Calculations on a europium substitutional on zinc in beta-zinc pyrophosphate with r²SCAN with HSE06 band edges yield a number of singly occupied orbitals in the +1 charge state of 6 and a number of singly occupied orbitals in the 0 charge state of 7.
With r²SCAN with HSE06 band edges, we obtain for N vacancy in Ba2NH (R-3m) (remark: further charges may be stable) a number of singly occupied orbitals in the +3 charge state of 0.00, a number of singly occupied orbitals in the +2 charge state of 1 and a number of singly occupied orbitals in the +1 charge state of 0.00.
Calculations on Sb on Ga's site in Ga2SbAs (I-42d) with r²SCAN+rVV10 with HSE06 band edges yield a number of singly occupied orbitals in the +2 charge state of 0.00, a number of singly occupied orbitals in the +1 charge state of 1 and a number of singly occupied orbitals in the 0 charge state of 0.00.
Calculations on antisite gallium on the scandium sublattice in ordered Sc0.25Ga0.75N (Cm) with r²SCAN with HSE06 band edges (remark: Its formation energy is below zero at every Fermi level, so either the crystal takes up this defect in bulk, or a competing phase that would limit it isn't listed) yield a number of singly occupied orbitals in the +1 charge state of 1 and a number of singly occupied orbitals in the 0 charge state of 0.00.
With r²SCAN+rVV10 with HSE06 band edges, we obtain for a nickel substitutional on zirconium in Sc3In3ZrSe8 (R-3m) (remark: further charges may be stable) a number of singly occupied orbitals in the -2 charge state of 2.
With r²SCAN with HSE06 band edges, we obtain for a tellurium interstitial in wurtzite beryllium telluride a number of singly occupied orbitals in the +2 charge state of 0.00, a number of singly occupied orbitals in the +1 charge state of 1, a number of singly occupied orbitals in the 0 charge state of 0.00 and a number of singly occupied orbitals in the -2 charge state of 0.00.
Calculations on a vacant cadmium site in ordered Cd0.2Zn0.8Se (I-4m2) with r²SCAN with HSE06 band edges yield a number of singly occupied orbitals in the +2 charge state of 0.00, a number of singly occupied orbitals in the -1 charge state of 1 and a number of singly occupied orbitals in the -2 charge state of 0.00.
Calculations on S on N's site in Li3BN2 (P21/c) (site 4e at 0.49 0.2 0.13) with r²SCAN with HSE06 band edges yield a number of singly occupied orbitals in the +1 charge state of 0.00, a number of singly occupied orbitals in the 0 charge state of 1 and a number of singly occupied orbitals in the -1 charge state of 0.00.
Calculations on antisite zirconium on the barium sublattice in cubic barium zirconate with r²SCAN with HSE06 band edges (remark: further charges may be stable) yield a number of singly occupied orbitals in the +2 charge state of 0.00 and a number of singly occupied orbitals in the +1 charge state of 1.
With r²SCAN+rVV10 with HSE06 band edges, we obtain for a lithium substitutional on cadmium in ordered Mg0.5Cd0.5Te0.25Se0.75 (C2) (remark: further charges may be stable) a number of singly occupied orbitals in the 0 charge state of 1 and a number of singly occupied orbitals in the -1 charge state of 0.00.
With r²SCAN with HSE06 band edges, we obtain for a nitrogen substitutional on sulfur in Zn4BeS5 (I-4m2) (Wyck. 4f, x/a = 0, y/b = 0.5, z/c = 0.04) a number of singly occupied orbitals in the +1 charge state of 0.00, a number of singly occupied orbitals in the 0 charge state of 1 and a number of singly occupied orbitals in the -1 charge state of 0.00.
With r²SCAN with HSE06 band edges, we obtain for antisite barium on the lanthanum sublattice in BaLa2O4 (Fd-3m) (remark: further charges may be stable) a number of singly occupied orbitals in the 0 charge state of 1 and a number of singly occupied orbitals in the -1 charge state of 0.00.
With r²SCAN with HSE06 band edges, we obtain for a vacant barium site in Ba2Sn3O8 (C2/m) a number of singly occupied orbitals in the +3 charge state of 1, a number of singly occupied orbitals in the +2 charge state of 0.00, a number of singly occupied orbitals in the +1 charge state of 1, a number of singly occupied orbitals in the 0 charge state of 0.00, a number of singly occupied orbitals in the -1 charge state of 1 and a number of singly occupied orbitals in the -2 charge state of 0.00.
With r²SCAN with HSE06 band edges, we obtain for a carbon interstitial in dimagnesium carbide (Fm-3m) (remark: further charges may be stable) a number of singly occupied orbitals in the +2 charge state of 0.00 and a number of singly occupied orbitals in the +1 charge state of 1.
With r²SCAN with HSE06 band edges, we obtain for Mo on Mg's site in MgMoO4·H2O (P-1) a number of singly occupied orbitals in the +3 charge state of 1, a number of singly occupied orbitals in the +2 charge state of 2 and a number of singly occupied orbitals in the +1 charge state of 3.
With r²SCAN+rVV10 with HSE06 band edges, we obtain for a vacant sulfur site in Ge3SeS2 (P2_1/m) (2e site (0.73, 0.25, 0.95)) (remark: further charges may be stable) a number of singly occupied orbitals in the +2 charge state of 0.00, a number of singly occupied orbitals in the 0 charge state of 0.00, a number of singly occupied orbitals in the -1 charge state of 1 and a number of singly occupied orbitals in the -2 charge state of 0.00.
Calculations on a vacant silver site in AgCd2GaS4 (I-42m) with r²SCAN with HSE06 band edges (remark: further charges may be stable) yield a number of singly occupied orbitals in the 0 charge state of 1 and a number of singly occupied orbitals in the -1 charge state of 0.00.
Calculations on a vacant strontium site in SrHg2O2Cl2 (P2_1/c) with r²SCAN with HSE06 band edges (remark: further charges may be stable) yield a number of singly occupied orbitals in the +2 charge state of 0.00, a number of singly occupied orbitals in the 0 charge state of 0.00, a number of singly occupied orbitals in the -1 charge state of 1 and a number of singly occupied orbitals in the -2 charge state of 0.00.
Calculations on a vacant magnesium site in ordered Mg0.5Cd0.5SiAs2 (I-4) with r²SCAN with HSE06 band edges (remark: further charges may be stable) yield a number of singly occupied orbitals in the -1 charge state of 1 and a number of singly occupied orbitals in the -2 charge state of 0.00.
With r²SCAN with HSE06 band edges, we obtain for Mg on In's site in Cu2InGaO4 (P-3m1) (remark: further charges may be stable) a number of singly occupied orbitals in the 0 charge state of 1 and a number of singly occupied orbitals in the -1 charge state of 0.00.
Calculations on an oxygen substitutional on phosphorus in anti-bixbyite magnesium phosphide (crystallographic site 24d, x/a = 0.27, y/b = 0, z/c = 0.25) with r²SCAN with HSE06 band edges yield a number of singly occupied orbitals in the +1 charge state of 0.00 and a number of singly occupied orbitals in the 0 charge state of 1.
With r²SCAN with HSE06 band edges, we obtain for C on O's site in YOF (P21/c) (remark: further charges may be stable) a number of singly occupied orbitals in the +4 charge state of 0.00, a number of singly occupied orbitals in the +2 charge state of 2, a number of singly occupied orbitals in the +1 charge state of 1, a number of singly occupied orbitals in the 0 charge state of 2, a number of singly occupied orbitals in the -1 charge state of 1 and a number of singly occupied orbitals in the -2 charge state of 0.00.
With r²SCAN with HSE06 band edges, we obtain for interstitial Hf in Hf3O3N2 (Cm) a number of singly occupied orbitals in the -4 charge state of 0.00.
With r²SCAN with HSE06 band edges, we obtain for an aluminum interstitial in GaAl2P3 (Cc) (remark: further charges may be stable) a number of singly occupied orbitals in the +3 charge state of 0.00, a number of singly occupied orbitals in the +2 charge state of 1 and a number of singly occupied orbitals in the +1 charge state of 0.00.
With r²SCAN with HSE06 band edges, we obtain for Zn on In's site in CuMg2InS4 (I-42m) (remark: further charges may be stable) a number of singly occupied orbitals in the 0 charge state of 1 and a number of singly occupied orbitals in the -1 charge state of 0.00.
Calculations on a tantalum substitutional on carbon in 4H-silicon carbide (on the 2a site, fractional coordinates 0, 0, 0.19) with r²SCAN with HSE06 band edges yield a number of singly occupied orbitals in the +2 charge state of 1, a number of singly occupied orbitals in the +1 charge state of 0.00 and a number of singly occupied orbitals in the 0 charge state of 1.
With r²SCAN with HSE06 band edges, we obtain for antisite lithium on the germanium sublattice in Li2SrGeS4 (I-42m) a number of singly occupied orbitals in the +3 charge state of 0.00, a number of singly occupied orbitals in the +2 charge state of 1, a number of singly occupied orbitals in the +1 charge state of 0.00, a number of singly occupied orbitals in the -1 charge state of 0.00 and a number of singly occupied orbitals in the -3 charge state of 0.00.
With r²SCAN with HSE06 band edges, we obtain for Mg on In's site in Sr3InRhO6 (R-3c) (remark: further charges may be stable) a number of singly occupied orbitals in the 0 charge state of 1 and a number of singly occupied orbitals in the -1 charge state of 0.00.
With r²SCAN with HSE06 band edges, we obtain for a phosphorus substitutional on silicon in clinopyroxene zinc metasilicate (C2/c) a number of singly occupied orbitals in the +1 charge state of 0.00, a number of singly occupied orbitals in the 0 charge state of 1 and a number of singly occupied orbitals in the -1 charge state of 0.00.
With r²SCAN with HSE06 band edges, we obtain for a lithium substitutional on mercury in ordered Mg0.25Hg0.25Zn0.5S (I-42m) (remark: further charges may be stable) a number of singly occupied orbitals in the 0 charge state of 1 and a number of singly occupied orbitals in the -1 charge state of 0.00.
Calculations on a silver interstitial in silver hexafluoroantimonate (Ia-3) with r²SCAN with HSE06 band edges yield a number of singly occupied orbitals in the +1 charge state of 0.00, a number of singly occupied orbitals in the 0 charge state of 1 and a number of singly occupied orbitals in the -1 charge state of 0.00.
Calculations on antisite calcium on the germanium sublattice in orthorhombic CaGe2O5 (Wyck. 4h, x/a = 0.11, y/b = 0.65, z/c = 0.5) with r²SCAN with HSE06 band edges (remark: further charges may be stable) yield a number of singly occupied orbitals in the 0 charge state of 0.00, a number of singly occupied orbitals in the -1 charge state of 1 and a number of singly occupied orbitals in the -2 charge state of 0.00.